Computed values

At the RPBE//rev-vdW-DF2 level, RhH(PF3)3* dissociation to Rh(PF3)3* + H* on the RhAl(110) surface exposing both Al and Rh (remark: this method puts whole depositions too far uphill) shows a reaction energy (each species adsorbed separately) of -0.25 eV.
At the PBE0-D3(BJ)//ωB97X-D3(BJ) level, the gas-phase dissociative electron attachment e⁻ + SeMe(NHMe) → Se(NHMe)⁻ + CH3 (remark: not checked against measurements) shows a thermochemical threshold energy at 0 K of 0.96 eV.
At the CCSD(T)//ωB97X-D3(BJ) level, gaseous RuF5 (name: ruthenium pentafluoride) (remark: not checked against measurements) shows a vertical electron affinity of 4.10 eV.
At the r2SCAN on r2SCAN+rVV10 geometries level, a Hf atom (in HfI3; bonded to 3 I, and to 3 O of the surface) of reacted HfI4 (split into HfI3 (on Al and O) and I (on Al)) on Al2O3(0001) (α phase, clean surface) (adsorption density 0.73 nm⁻²) (remark: other products may be lower) shows a Bader charge of Hf (ground state) of 2.37 e.
At the HSE06 on r2SCAN geometries level, a Zn atom (bonded to 4 O; 3.66 Å from the defect) at an O vacancy holding one H (charge -1; as H on metal; the missing O was bonded to 1 In, 2 Ga and 1 Zn; nearest metals Ga at 1.3 Å, In at 1.7 Å, Zn at 2.7 Å, Ga at 3.1 Å and Zn at 3.3 Å) in a-In–Ga–Zn–O with cation ratio In:Ga:Zn = 2:1:3 (remark: such values missed their lab check; a learned potential made the glass; metals trap two of the electrons, and in HSE06 such forms are almost never as stable as charge +1) shows a quadrupole coupling C_Q of ⁶⁷Zn of 27.1 MHz.
According to r2SCAN+rVV10, polar o-Hf0.5Zr0.5O2 co-doped on the cation sublattice with Al (6.25%) and Ta (6.25%) (stress-free, single Hf14Zr14Al2Ta2O64 special quasirandom structure, collective polarization reversal through the Pbcm intermediate with oxygen crossing the cation planes) (remark: this method missed its lab check; real films switch at far lower fields) has an intrinsic coercive field from the path's steepest slope (forward) of 14.8 MV/cm and an intrinsic coercive field from the path's steepest slope (backward) of 15.8 MV/cm.
According to DFT (r2SCAN), fcc Ca (remark: not checked against measurements) has an electron-phonon coupling constant λ of 0.131, a transport electron-phonon coupling constant λ_tr of 0.117 and a logarithmic average phonon energy ω_log of 12.8 meV.
At the DFT (r2SCAN) level, polar orthorhombic (Pca21) ZrO2 with Ti on 6.25% of the cation sites ((001)-oriented film at +1% biaxial strain, single Zr30Ti2O64 special quasirandom structure, lowest unconstrained polarization-switching path found for 32 formula units) (remark: not checked against measurements; the path passes a structure below both polar states) shows a switching barrier of 5.3 meV per formula unit.
According to r2SCAN + transition-state theory with r2SCAN vibrations, a zirconium vacancy (V_Zr) in Zr4Al3 (No. 191) (remark: this method missed its lab check on diffusion in compounds; uses lower magnetic states in which it wasn't relaxed) has a log10 of the defect's own diffusion coefficient in cm²/s at 300 °C (along c) of -5.5.
According to PBEsol + non-self-consistent spin-orbit coupling on rescaled r2SCAN geometries, a suspended (111)-oriented film, 0.43 nm in thickness, of RuAl (No. 221) (5 atomic layers thick, Al-terminated top and bottom, current in the [1-21] direction at 300 K) (remark: not checked against measurements; functionals differ widely on its moments) has a ballistic conductance per width of 3.92 G₀/nm, a ballistic conductance per cross-sectional area of 0.707 ×10¹⁵ S/m², a ratio to the bulk's ballistic conductance per area of 0.527 and a ratio to the bulk's conductivity (at the same constant relaxation time) of 0.329.
According to detailed balance with unit sticking on RPBE//rev-vdW-DF2, MoOBr on the (110) surface of molybdenum (remark: the same calculation in rev-vdW-DF2 missed its lab check on binding energies) has a log10 of the desorption rate constant in s⁻¹ (200 °C) of -29.5, a log10 of the desorption rate constant in s⁻¹ (300 °C) of -21.1 and a log10 of the desorption rate constant in s⁻¹ (400 °C) of -15.2.
According to rev-vdW-DF2//r2SCAN+rVV10, the ligand transfer F* + SiCl4 → Cl* + SiFCl3, which hands Cl to a top Hf atom (originally bonded to 5 F and 3 O; already with 2 Cl in place of as many F; already 2.8 Å from its original site) on surface-fluorinated monoclinic HfO2(-111) (F coverage: 18.3 atoms/nm²) (1.31 nm² supercell) (remark: r2SCAN+rVV10 missed its lab check on barriers; a higher saddle may lie on the way; the barrier may be largely the molecule's release from another site; the starting surface has a lower form; the surface is metastable, as it has a lower form) has an activation barrier (from the adsorbed state) of 1.00 eV, a transition-state energy (relative to the separated reactants) of 0.63 eV, a reverse barrier (from the adsorbed products) of 1.39 eV and an overall barrier (largest rise from any state to a later one, desorption included) of 1.00 eV.
At the RPBE level, Zr(ads) on the CuAl2-type Zr2Si(211) surface (Si/Zr termination) (bulk-truncated surface, most stable termination) (remark: the same calculation in r2SCAN missed its lab check on pure metals' adatoms; uses lower magnetic states in which it wasn't relaxed; this ideal face wouldn't be stable in equilibrium) shows a migration barrier (along [-111]) of 1.31 eV and an activation energy of diffusion, formation plus migration (along [-111], stoichiometric crystal at 300 °C) of 2.27 eV.
According to RPBE on r2SCAN geometries, Co migration by the vacancy mechanism in WC (P-6m2) (on W's site, paired with a vacancy of W) has a magnetic moment of Co (at the transition state) of 0.0 μB.
According to DFT (PBEsol), TiO2 (rutile phase, 8-f.u. supercell, 1 Ti replaced with Ge) (single-domain (101) thin film with in-plane lattice fixed to that of IrO2, P-1 structure, axes as in undistorted rutile, 0 K, constant-strain conditions) (remark: the same calculation in r2SCAN+rVV10 missed its lab check; undoped rutile TiO2 comes out much too soft) has a mean static permittivity of 145, a static permittivity normal to the film of 178, a static permittivity along a of 144, a static permittivity along b of 111 and a static permittivity along c of 181.
At the transition-state theory on optB88-vdW//r2SCAN+rVV10 level, the reaction Ru(tmm)(CO)3 → C7H5O3Ru* + H* (by C-H scission; Ru(tmm)(CO)3 = tricarbonyl(trimethylenemethane)ruthenium) at a full inhibitor layer of (dimethylamino)trimethylsilane (bound by SiMe3(NMe2) → SiC5H14N* + ½ H2; 2.0 per nm²), less one molecule per cell, on bare W(110) slab (1.48 nm² supercell, gas pressure 10 Pa) (remark: not checked against measurements; with estimated vibrations) shows a log10 of the net rate per site in s⁻¹, ignoring competing reactions (150 °C) of 4.2, a log10 of the net rate per site in s⁻¹, ignoring competing reactions (250 °C) of 4.2 and a log10 of the net rate per site in s⁻¹, ignoring competing reactions (350 °C) of 4.1.
According to r2SCAN+SOC + Boltzmann transport with a constant relaxation time, YHg3 (No. 194) (r2SCAN-relaxed structure) (remark: the same calculation in r2SCAN missed its lab check on Hall coefficients for a constant mean free path; the mean Hall coefficient's sign depends on the scattering that is assumed) has an ordinary weak-field Hall coefficient at 295 K (negative if electron-like) (field along a) of -2.14 ×10⁻¹⁰ m³/C, an ordinary weak-field Hall coefficient at 295 K (negative if electron-like) (field along c) of -1.79 ×10⁻¹⁰ m³/C and an ordinary weak-field Hall coefficient at 295 K (negative if electron-like) (averaged over directions) of -2.02 ×10⁻¹⁰ m³/C.
According to hybrid DFT (HSE06), O on Te's site in trigonal Te (P3121) (with the pure elements as reservoirs) (remark: an unsure finite-size correction; not checked against measurements) has a formation energy with Fermi level in mid gap of 0.07 eV, a most stable charge with Fermi level in mid gap of 0.00 e, a formation energy with Fermi level at valence band top (charge 0) of 0.07 eV and a formation energy with Fermi level at valence band top (charge -2) of 1.05 eV.
According to DFT (r2SCAN), HfO2 (polar orthorhombic Pca2₁) doped with Ca on 3.12% of the cation sublattice and charge-balanced by vacancies on 1.56% of O sites ((111) layer strained biaxially by -1%, random alloy modelled by a single Hf31CaO63 SQS, no domain walls, long axis as 1 and polarization direction as 3, fluorite taken as the nonpolar reference) (remark: not checked against measurements) has a piezoelectric constant d33,f of a clamped film (along its normal) of -2.66 pm/V.
According to RPBE ΔSCF on r2SCAN+rVV10 geometries, an O atom (in CO; bonded to C; one of 2 alike) of reacted CoCp(CO)2 (split into C5H5Co (on Ir) and 2 × CO (on Ir)) on Ir(111) (clean surface) (adsorption density 0.98 nm⁻²) (remark: its lab check passed, but had no case like this; other products may be lower) has a core-level O 1s binding energy (from the Fermi level, calibrated to one measured line) of 532.17 eV.
At the transition-state theory on HSE06-D3(BJ)//r2SCAN+rVV10 level, bis(cyclopentadienyl)cobalt adsorbed on amorphous SiO2 with 4.1 OH per 100 Å² of surface (1.45 nm² supercell, gas pressure 10 Pa) (remark: not checked against measurements; one patch of a glass that a learned potential made; the slab has a lower form) shows a log10 of the equilibrium fractional coverage by the intact molecule, ignoring reactions (250 °C) of -4.6.
According to rev-vdW-DF2//r2SCAN+rVV10, the reaction RuO4 → RuO3* + O* at a full inhibitor layer of trichloro(propyl)silane (bound by Si(nPr)Cl3 → SiC3H7Cl* + 2 Cl*; 1.3 per nm²) on bare Ru(0001) slab (surface cell area 1.57 nm²) (remark: not checked against measurements; other bonds change too) has a reaction energy (from the separated reactants to the adsorbed products) of -5.16 eV.
At the DFT-LDA level, boron-doped wurtzite GaN (16.7% of cation sites) (0 GPa, Ga40B8N48 quasirandom supercell, single configuration, one polar domain) (remark: the same calculation in r2SCAN+rVV10 missed its lab check) shows a piezoelectric constant d31 of 0.3 pm/V and a piezoelectric constant d15 of -2.4 pm/V.
According to ωB97M-V//ωB97X-D3(BJ), NbBr3⁺ formation from gaseous NbOBr3⁺ by neutral loss of O (remark: not checked against measurements) has a dissociation energy at 0 K of 4.50 eV.
At the LAK on r2SCAN geometries level, an O atom (of a hydroxyl; neighbours In at 2.16 Å (which has 5 O), In at 2.18 Å (5 O); H at 0.982 Å; 0.98 Å from the defect) at an O vacancy holding two H (charge +2; as one H on metal and a hydroxyl; the missing O was bonded to 3 In and 1 Ga; nearest metals In at 2.2 Å, In at 2.2 Å, In at 2.3 Å, Ga at 2.4 Å and In at 3.1 Å) in amorphous In-Ga-Zn oxide (In:Ga:Zn = 4:1:1) (remark: such values missed their lab check; a learned potential made the glass; the sign means little, as η is near 1) shows a quadrupole coupling C_Q of ¹⁷O of 5.62 MHz and a field-gradient asymmetry η of 0.97.
At the optB88-vdW//rev-vdW-DF2 level, NH2NH(a) → NH2N(a) + H(a) on the Cu(111) facet (remark: not checked against measurements) shows a reaction energy (each species adsorbed separately) of 0.64 eV.
At the CCSD(T)//ωB97X-D3(BJ) level, F⁻ formation from gaseous IrF(NH2) by electron-induced ion-pair dissociation, leaving Ir(NH2)⁺ (remark: not checked against measurements; a ground state's spin is unsure) shows a thermochemical threshold energy at 0 K of 9.54 eV.
According to DFT-LDA, yttrium-doped wurtzite GaN (33.3% of cation sites) ((0001) growth plane, -1% biaxial strain, one quasi-random Ga32Y16N48 simulation cell, free of domain walls) (remark: not checked against measurements) has a piezoelectric constant e33 of 1.71 C/m², a piezoelectric constant e31 of -0.77 C/m², a piezoelectric constant e15 of -0.48 C/m² and a piezoelectric constant e31,f of a clamped film of -1.73 C/m².
According to LAK on r2SCAN geometries, an In atom (bonded to 5 O; 3.81 Å from the defect) at an O vacancy (charge +2; the missing O was bonded to 3 In and 1 Zn; nearest metals In at 2.4 Å, Zn at 2.5 Å, In at 2.6 Å, In at 2.6 Å and In at 3.4 Å) in a-In–Ga–Zn–O with cation ratio In:Ga:Zn = 2:1:1 (remark: such values missed their lab check, which had only other elements; a learned potential made the glass) has a quadrupole coupling C_Q of ¹¹⁵In of -178 MHz.
At the ωB97M-V/SMD//B3LYP-D4 level, the wet-etch step in which HF in water breaks the Ge-O bond of the GeO2 cluster model Ge(OH)3-OGe(OH)3 (3 extra explicit H2O, [etchant] = 1 M, associative pathway) (remark: this method missed its lab check) shows a gas-phase electronic part of the Gibbs energy barrier at 25 °C of -50.5 kJ/mol, a continuum solvation part of the Gibbs energy barrier at 25 °C of 11.7 kJ/mol, a zero-point part of the Gibbs energy barrier at 25 °C of 11.8 kJ/mol, a thermal enthalpy part of the Gibbs energy barrier at 25 °C of -4.9 kJ/mol and an entropic (-TΔS) part of the Gibbs energy barrier at 25 °C of 64.6 kJ/mol.
According to r2SCAN on r2SCAN+rVV10 geometries, an O atom (in OH; bonded to H, and to Si of the surface; one of 2 alike) of reacted H2O2 (split into 2 × OH (on Si)) on bare Si(100), with buckled dimers (p(2×2)) (coverage 0.85 per nm²) (remark: other products may be lower) has a Bader charge of O (ground state) of -1.44 e, a Bader charge of O (with the core hole, counting its charge) of -0.85 e, an adsorbate's gain of Bader electrons with the core hole (which overstates the charge transfer) of 0.22 and a range of the initial-state O 1s shifts over the like atoms (highest less lowest) of 0.10 eV.
At the DFT-LDA level, a 3-layer stack of MoSe2 in AbA BaB AbA stacking (sites lettered from the bottom, anions in capitals) (remark: not checked against measurements) shows a valence band maximum relative to the vacuum above of -5.239 eV and a conduction band minimum relative to the vacuum above of -4.326 eV.